Calculated properties

We ran ωB97M-V/C-PCM//B3LYP-D4 on the Ge-Ge bond of the germanium cluster model GeH(OH)2-GeH3 undergoing oxidation by H2O2 plus HCl in aqueous solution (stepwise oxidation mechanism, with 3 additional explicit waters, etchant as a preformed complex at 1 M) (remark: this method missed its lab check; B3LYP-D4 and ωB97M-V disagree, so the saddle may be misplaced; probably too high, as this functional overestimates saddles with a long O-O bond; ωB97M-V's barriers for Ge and SiGe are far above those from measured etch rates) and found that its Gibbs energy barrier at 25 °C (largest rise from the reactants or any minimum reached first) is 140.4 kJ/mol and its log10 of the Eyring rate per bond in s⁻¹ (25 °C, 1 mol/L of preassociated etchant) is -11.8.
We ran LC-ωPBE-D3(BJ)/SMD//B3LYP-D4 on the breaking of the In-P bond in a cluster model of InP, In(OH)2(H2O)-PH2, on reaction with OH⁻ in the aqueous phase (extra explicit H2O: 2, etchant: 1 mol/L, reaction type: hydrolysis) (remark: this method missed its lab check; the metal has fewer neighbors than in many solids, so may react far more easily than its film; the metal may hold too few waters; ωB97M-V's barriers on metals are below measured ones) and found that its Gibbs energy barrier at 25 °C (largest rise from the reactants or any minimum reached first) is 109.6 kJ/mol and its log10 of the Eyring rate per bond in s⁻¹ (25 °C, 1 mol/L of etchant) is -6.4.
We ran ωB97M-V/SMD//B3LYP-D4 on water-induced Si–H scission in the Si model cluster SiH(SiH3)F-H under aqueous conditions (extra explicit H2O: 3, medium: pure water, mechanism: associative) (remark: this method missed its lab check) and found that its Gibbs energy barrier at 25 °C (largest rise from the reactants or any minimum reached first) is 72.9 kJ/mol and its log10 of the Eyring rate per bond in s⁻¹ (25 °C, in pure water) is 0.0.
We ran ωB97M-V/SMD//B3LYP-D4 on the Si-N cleavage reaction in the SiN_x wet etch by aqueous H3PO4 (model cluster SiF3-NHSi(NH2)3) (associative pathway, second alternative to the lowest one located, 3 additional explicit waters, etchant concentration 1 mol/L) (remark: this method missed its lab check; ωB97M-V's Si-N barriers are far below those from measured etch rates) and found that its Gibbs energy barrier at 25 °C (largest rise from the reactants or any minimum reached first) is 40.5 kJ/mol.
When the cleavage of the Ti–O bond by aqueous F⁻ in the Ti(OH)2F-OTi(OH)3 cluster model of TiO2 (with 3 more explicit water molecules and 1 mol dm⁻³ etchant, entering group attaches to the metal first, not the most favourable route found) is calculated with PBE0-D3(BJ)/SMD//B3LYP-D4 (remark: this method missed its lab check; the metal has fewer neighbors than in many solids, so may react far more easily than its film; the metal may hold too few waters; ωB97M-V's barriers on metals are below measured ones; forms with a further bridge, which can be much lower, were left out), the Gibbs energy barrier at 25 °C (largest rise from the reactants or any minimum reached first) is 67.4 kJ/mol.
We ran LC-ωPBE-D3(BJ)/SMD//B3LYP-D4 on HF-mediated Ge–O bond scission in the GeO2 model cluster Ge(OGeH3)2(OH)-OGeH3 in water (3 extra explicit H2O, [etchant] = 1 M, associative pathway) (remark: this method missed its lab check) and found that its Gibbs energy barrier at 25 °C (largest rise from the reactants or any minimum reached first) is 50.9 kJ/mol and its log10 of the Eyring rate per bond in s⁻¹ (25 °C, 1 mol/L of etchant) is 3.9.
When the cleavage of the Hf–O bond by H2O2 (O–O bond retained) in water for the Hf(OH)2F-OHf(OH)3 cluster model of HfO2 (with 3 more explicit water molecules and 1 mol dm⁻³ etchant, entering group attaches to the metal first, not the most favourable route found) is calculated with r2SCAN-D4/SMD//B3LYP-D4 (remark: this method missed its lab check; the metal has fewer neighbors than in many solids, so may react far more easily than its film; the metal may hold too few waters; ωB97M-V's barriers on metals are below measured ones; forms with a further bridge, which can be much lower, were left out), the Gibbs energy barrier at 25 °C (largest rise from the reactants or any minimum reached first) is 63.1 kJ/mol.
When H3O⁺-assisted hydrolysis of Si(CH3)F2–OSiH3 (a cluster mimicking low-k organosilica) at the Si–O bond in water (1 M etchant, 3 more waters treated explicitly, associative channel, distinct from the lowest-lying path found) is calculated with DLPNO-CCSD(T)/CBS//B3LYP-D4 plus ωB97M-V/SMD solvation (remark: this method missed its lab check; probably too high, as the hydronium must stay beside the bond), the Gibbs energy barrier at 25 °C (largest rise from the reactants or any minimum reached first) is 110.8 kJ/mol.
When the aqueous cleavage of the Si-Si bond of SiH2-Si on an edge of a ten-atom cage cut from silicon and capped with H, as on a (100) face (a cluster model of silicon) by water (helped by H3PO4) (3 further explicit waters, etchant at 1 mol/L, direct path with no adduct) is calculated with r2SCAN-D4/SMD//B3LYP-D4 (remark: this method missed its lab check), the Gibbs energy barrier at 25 °C (largest rise from the reactants or any minimum reached first) is 125.7 kJ/mol and the log10 of the Eyring rate per bond in s⁻¹ (25 °C, 1 mol/L of etchant) is -9.2.
We ran LC-ωPBE-D3(BJ)/SMD//B3LYP-D4 on water-induced Ge–Ge bond scission in the Ge(GeH3)(OH)F-GeH3 cluster model of germanium in aqueous solution (alternative direct route with no adduct rather than the lowest route found, in neat water with 3 additional explicit waters) (remark: this method missed its lab check; ωB97M-V's barriers for Ge and SiGe are far above those from measured etch rates) and found that its Gibbs energy barrier at 25 °C (largest rise from the reactants or any minimum reached first) is 158.7 kJ/mol.
When the aqueous cleavage of the Si-O bond of Si(OH)2-O in the ring Si(OH)2O(SiH2O)2 (a cluster model of strained SiO2) by HF with H3PO4 (3 further explicit waters, etchant at 1 mol/L, its parts already together, associative path) is calculated with ωB97M-V/SMD//B3LYP-D4 (remark: this method missed its lab check), the Gibbs energy barrier at 25 °C (largest rise from the reactants or any minimum reached first) is 52.4 kJ/mol and the log10 of the Eyring rate per bond in s⁻¹ (25 °C, 1 mol/L of preassociated etchant) is 3.6.
We ran ωB97M-V/SMD//B3LYP-D4 on Si–O bond cleavage in SiF3-OAl(OH)2(H2O) (aluminum silicate cluster model) by HF2⁻ in aqueous solution (associative pathway, second alternative to the lowest one located, 3 additional explicit waters, etchant concentration 1 mol/L) (remark: this method missed its lab check; the metal has fewer neighbors than in many solids, so may react far more easily than its film; the metal may hold too few waters; forms with a further bridge, which can be much lower, were left out) and found that its Gibbs energy barrier at 25 °C (largest rise from the reactants or any minimum reached first) is 58.0 kJ/mol.
When bond-breaking attack by two HF on the Si–C bond of the low-k SiOCH model cluster Si(OSiH3)2(OH)–CH3 in water (associative route in 1 M pre-associated etchant with 3 extra explicit solvent waters, an alternative to the lowest-lying route located) is calculated with ωB97M-V/SMD//B3LYP-D4 (remark: this method missed its lab check), the Gibbs energy barrier at 25 °C (largest rise from the reactants or any minimum reached first) is 181.1 kJ/mol.
We ran ωB97M-V/C-PCM//B3LYP-D4 on the aqueous oxidation of the Si-Si bond of Si(OH)F-Si on an edge of a ten-atom cage cut from silicon and capped with H, as on a (100) face (a cluster model of silicon) by H2O2 with F⁻ (3 further explicit waters, etchant at 1 mol/L, its parts already together, multistep oxidation) (remark: this method missed its lab check) and found that its Gibbs energy barrier at 25 °C (largest rise from the reactants or any minimum reached first) is 33.8 kJ/mol and its log10 of the Eyring rate per bond in s⁻¹ (25 °C, 1 mol/L of preassociated etchant) is 6.9.
When aqueous Si-N scission of Si(OH)2F-NHSiH3 (SiN cluster model) by 2 HF (3 more waters included explicitly, 1 mol dm⁻³ etchant with its components already associated, proceeds associatively) is calculated with ωB97M-V/SMD//B3LYP-D4 (remark: this method missed its lab check; ωB97M-V's Si-N barriers are far below those from measured etch rates), the Gibbs energy barrier at 25 °C (largest rise from the reactants or any minimum reached first) is 39.7 kJ/mol and the log10 of the Eyring rate per bond in s⁻¹ (25 °C, 1 mol/L of preassociated etchant) is 5.8.
When the aqueous cleavage of the Ga-P bond of Ga(OH)2(H2O)-PH2 (a cluster model of GaP) by HF (3 further explicit waters, etchant at 1 mol/L, an alternative to the lowest path found, a path on which the metal first binds the new group) is calculated with PBE0-D3(BJ)/SMD//B3LYP-D4 (remark: this method missed its lab check; the metal has fewer neighbors than in many solids, so may react far more easily than its film; the metal may hold too few waters; ωB97M-V's barriers on metals are below measured ones), the Gibbs energy barrier at 25 °C (largest rise from the reactants or any minimum reached first) is 63.9 kJ/mol.
We ran ωB97M-V/C-PCM//B3LYP-D4 on the Si-N cleavage reaction in the SiN_x wet etch by aqueous H3PO4 (model cluster Si(NH2)2(OH)-NHSiH3) (no further explicit waters, etchant at 1 mol/L, associative path) (remark: this method missed its lab check; probably overstates the barrier, as another protonated group would leave first; ωB97M-V's Si-N barriers are far below those from measured etch rates) and found that its Gibbs energy barrier at 25 °C (largest rise from the reactants or any minimum reached first) is 35.7 kJ/mol and its log10 of the Eyring rate per bond in s⁻¹ (25 °C, 1 mol/L of etchant) is 6.5.
When the aqueous-phase hydrolysis of the Si-N linkage by water in the SiF3-NHBH2 cluster representing SiBN (extra explicit H2O: 3, medium: pure water, mechanism: associative) is calculated with LC-ωPBE-D3(BJ)/SMD//B3LYP-D4 (remark: this method missed its lab check; ωB97M-V's Si-N barriers are far below those from measured etch rates), the Gibbs energy barrier at 25 °C (largest rise from the reactants or any minimum reached first) is 45.5 kJ/mol and the log10 of the Eyring rate per bond in s⁻¹ (25 °C, in pure water) is 4.8.
We ran ωB97M-V/C-PCM//B3LYP-D4 on aqueous-phase Ge–O bond breaking by the HF2⁻ anion in germanium silicate modeled by the GeF3-OSi(OH)3 cluster (3 extra explicit H2O, [etchant] = 1 M, associative pathway) (remark: this method missed its lab check) and found that its Gibbs energy barrier at 25 °C (largest rise from the reactants or any minimum reached first) is 34.2 kJ/mol and its log10 of the Eyring rate per bond in s⁻¹ (25 °C, 1 mol/L of etchant) is 6.8.
We ran r2SCAN-D4/SMD//B3LYP-D4 on the breaking of the Ga-O bond in a cluster model of Ga2O3, GaF2(H2O)-OGa(OH)2(H2O), by HF with H3O⁺ participation in the aqueous phase (via initial addition of the incoming ligand to the metal, 1 M etchant as a preformed complex, 3 added explicit waters) (remark: this method missed its lab check; the metal has fewer neighbors than in many solids, so may react far more easily than its film; the metal may hold too few waters; ωB97M-V's barriers on metals are below measured ones; forms with a further bridge, which can be much lower, were left out) and found that its Gibbs energy barrier at 25 °C (largest rise from the reactants or any minimum reached first) is 45.9 kJ/mol and its log10 of the Eyring rate per bond in s⁻¹ (25 °C, 1 mol/L of preassociated etchant) is 4.8.
We ran PBE0-D3(BJ)/SMD//B3LYP-D4 on the aqueous oxidation of the Si-Si bond of SiH(SiH3)2-SiH3 (a cluster model of silicon) by HO2⁻ (1 further explicit water, etchant at 1 mol/L, multistep oxidation) (remark: this method missed its lab check; with so few waters the barrier may be far off) and found that its Gibbs energy barrier at 25 °C (largest rise from the reactants or any minimum reached first) is 35.0 kJ/mol and its log10 of the Eyring rate per bond in s⁻¹ (25 °C, 1 mol/L of etchant) is 6.7.
We ran ωB97M-V/C-PCM//B3LYP-D4 on the aqueous cleavage of the Si-Si bond of Si(SiH3)F2-SiH3 (a cluster model of silicon) by F⁻ (2 further explicit waters, etchant at 1 mol/L, associative path) (remark: this method missed its lab check) and found that its Gibbs energy barrier at 25 °C (largest rise from the reactants or any minimum reached first) is 53.2 kJ/mol and its log10 of the Eyring rate per bond in s⁻¹ (25 °C, 1 mol/L of etchant) is 3.5.
We ran ωB97M-V/SMD//B3LYP-D4 on the aqueous cleavage of the Zr-O bond of Zr(OH)F2-OZr(OH)3 (a cluster model of ZrO2) by HF2⁻ (3 further explicit waters, etchant at 1 mol/L, an alternative to the lowest path found, a path on which the metal first binds the new group) (remark: this method missed its lab check; the metal has fewer neighbors than in many solids, so may react far more easily than its film; the metal may hold too few waters; ωB97M-V's barriers on metals are below measured ones; forms with a further bridge, which can be much lower, were left out) and found that its Gibbs energy barrier at 25 °C (largest rise from the reactants or any minimum reached first) is 45.7 kJ/mol.
We ran LC-ωPBE-D3(BJ)/SMD//B3LYP-D4 on HF2⁻-mediated Si–Si scission of SiH3-SiH3 (a cluster representing silicon) in aqueous medium (1 M etchant, 2 more waters treated explicitly, associative channel, distinct from the lowest-lying path found) (remark: this method missed its lab check) and found that its Gibbs energy barrier at 25 °C (largest rise from the reactants or any minimum reached first) is 108.4 kJ/mol.
We ran PBE0-D3(BJ)/SMD//B3LYP-D4 on the aqueous cleavage of the Si-C bond of Si(OH)2-CH2 in the ring Si(OH)2CH2(SiH2CH2) (a cluster model of SiC or SiCO) by water (3 additional explicit water molecules, pure water, associative pathway, not the lowest one found) (remark: this method missed its lab check) and found that its Gibbs energy barrier at 25 °C (largest rise from the reactants or any minimum reached first) is 122.9 kJ/mol.
We ran ωB97M-V/SMD//B3LYP-D4 on the aqueous cleavage of the Si-N bond of Si(NHSiH3)2(OH)-NHSiH3 (a cluster model of silicon nitride) by HO2⁻ (keeping its O-O bond) (3 further explicit waters, etchant at 1 mol/L, associative path) (remark: this method missed its lab check; ωB97M-V's Si-N barriers are far below those from measured etch rates) and found that its Gibbs energy barrier at 25 °C (largest rise from the reactants or any minimum reached first) is 54.2 kJ/mol, its log10 of the Eyring rate per bond in s⁻¹ (25 °C, 1 mol/L of etchant) is 3.3 and its log10 of the second-order Eyring rate constant per bond in L mol⁻¹ s⁻¹ (25 °C, dilute limit) is 4.6.
We ran ωB97M-V/C-PCM//B3LYP-D4 on the aqueous cleavage of the Si-O bond of SiF3-OSi(OH)3 (a cluster model of SiO2) by F⁻ (6 further explicit waters, etchant at 1 mol/L, an alternative to the lowest path found, associative path) (remark: this method missed its lab check) and found that its Gibbs energy barrier at 25 °C (largest rise from the reactants or any minimum reached first) is 30.3 kJ/mol.
When H3O⁺-assisted hydrolysis of Hf(OH)F2–OHf(OH)3 (a cluster mimicking HfO2) at the Hf–O bond in water (extra explicit H2O: 3, etchant: 1 mol/L, reaction type: hydrolysis) is calculated with LC-ωPBE-D3(BJ)/SMD//B3LYP-D4 (remark: this method missed its lab check; the metal has fewer neighbors than in many solids, so may react far more easily than its film; the metal may hold too few waters; ωB97M-V's barriers on metals are below measured ones; forms with a further bridge, which can be much lower, were left out), the Gibbs energy barrier at 25 °C (largest rise from the reactants or any minimum reached first) is 69.2 kJ/mol and the log10 of the Eyring rate per bond in s⁻¹ (25 °C, 1 mol/L of etchant) is 0.7.
When H3PO4-mediated Al–N bond scission in the AlN model cluster AlCl2(H2O)-NH2 in water (3 additional explicit waters, etchant concentration 1 mol/L, via initial coordination of the entering group to the metal) is calculated with ωB97M-V/SMD//B3LYP-D4 (remark: this method missed its lab check; the metal has fewer neighbors than in many solids, so may react far more easily than its film; the metal may hold too few waters; ωB97M-V's barriers on metals are below measured ones), the Gibbs energy barrier at 25 °C (largest rise from the reactants or any minimum reached first) is 64.5 kJ/mol and the log10 of the Eyring rate per bond in s⁻¹ (25 °C, 1 mol/L of etchant) is 1.5.
When the breaking of the Zr-O bond in a cluster model of ZrO2, ZrF3-OZr(OH)3, by HF with H3O⁺ participation in the aqueous phase (via initial addition of the incoming ligand to the metal, 1 M etchant as a preformed complex, 3 added explicit waters) is calculated with PBE0-D3(BJ)/SMD//B3LYP-D4 (remark: this method missed its lab check; the metal has fewer neighbors than in many solids, so may react far more easily than its film; the metal may hold too few waters; ωB97M-V's barriers on metals are below measured ones; forms with a further bridge, which can be much lower, were left out), the Gibbs energy barrier at 25 °C (largest rise from the reactants or any minimum reached first) is 43.5 kJ/mol and the log10 of the Eyring rate per bond in s⁻¹ (25 °C, 1 mol/L of preassociated etchant) is 5.2.
We ran LC-ωPBE-D3(BJ)/SMD//B3LYP-D4 on the breaking of the Si-N bond in a cluster model of SiCN, SiF3-N(CH3)SiH3, on reaction with OH⁻ in the aqueous phase (3 extra explicit H2O, [etchant] = 1 M, associative pathway) (remark: this method missed its lab check; ωB97M-V's Si-N barriers are far below those from measured etch rates) and found that its Gibbs energy barrier at 25 °C (largest rise from the reactants or any minimum reached first) is 43.1 kJ/mol and its log10 of the Eyring rate per bond in s⁻¹ (25 °C, 1 mol/L of etchant) is 5.2.
We ran DLPNO-CCSD(T)/CBS//B3LYP-D4 plus ωB97M-V/SMD solvation on the aqueous cleavage of the Si-Si bond of Si(SiH3)2F-SiH3 (a cluster model of silicon) by acid hydrolysis with H3O⁺ (3 further explicit waters, etchant at 1 mol/L, a second alternative to the lowest path found, associative path) (remark: this method missed its lab check; probably too high, as the hydronium must stay beside the bond) and found that its Gibbs energy barrier at 25 °C (largest rise from the reactants or any minimum reached first) is 182.6 kJ/mol.